Computed values

Formula  Space group  Case  Method  Remark  Result
Si4Ta3Zr2  P21/c  -  GGA-PBEsol  -  bulk modulus 191 GPa
SrHOI  Pnma  (010) surface, 6.3 Å film  GGA-PBEsol  -  electron affinity 1.87 eV
Al2Y3  P4/mbm  V_Y⁰ center (4-fold site), 30-atom cell  GGA-PBEsol  -  density of states within about 0.4 eV of the Fermi level 1.185 states/eV per atom
Fe4Pt2Pd3  C2/m  (100) surface, 8.0 Å film  HSE12s  -  calculated band gap 0.00 eV
Al2Pd3Y  P63/mmc  Co_Pd center (4-fold site), 1 in 24  r²SCAN  -  substitution energy 1.49 eV
rhombohedral bismuth ferrite  R3c  Sc_Fe center, 1 in 8  GGA-PBEsol  -  substitution energy -5.38 eV
Mg3PtPd  Cmcm  -  OFR2  -  density of states within about 0.2 eV of the Fermi level 0.364 states/eV per atom
H2S2Sr  P-3m1  freestanding sheet, 2 layers  HSE06+D3  doubtful: two programs disagree under rVV10  mean electron mass 0.46 electron masses
CuPd8(110) surface  I4/mmm  11.5 Å film  r²SCAN+SOC  -  density of states within about 0.2 eV of the Fermi level 1.508 states/eV per atom
MgCd2STe2  P3m1  (11-20) surface, 8.8 Å film  HSE  -  calculated band gap 2.51 eV
Ca2Hg3MgO6  C2/m  -  r²SCAN  -  energy of formation -1.83 eV per atom
Ba2CI2N2  C2/m  C_I⁰ center, 28-atom cell, from the pure elements  HSE  doubtful: it includes the strain energy of another functional's geometry  defect formation energy 7.44 eV
Au3Sn2Bi2  C2/m  (110) surface, 12.1 Å film  HSE  -  density of states within about 0.2 eV of the Fermi level 0.367 states/eV per atom
S8Sn3V  R-3m  -  GGA-PBEsol  -  density of states within about 0.4 eV of the Fermi level 0.417 states/eV per atom; spin polarisation near the Fermi level 53.41 %; largest spin moment on one atom 0.830 μB
As2S2SiSn  P1  -  HSE06+D3  doubtful: the cell and its end members may not have kept one structure  energy of mixing from SiAsS and SnAsS in the P-1 structure 4.454 meV/atom
AuCsTe2Zn  Cmme  -  PET-OMat-S (machine-learned potential)  -  energy of formation -0.62 eV per atom